{"compound": "CsMg4P2As", "space_group": "P4/mmm", "method": "PBEsol+D3(BJ)", "hole conductivity effective mass (directional harmonic mean) [mₑ]": 0.558}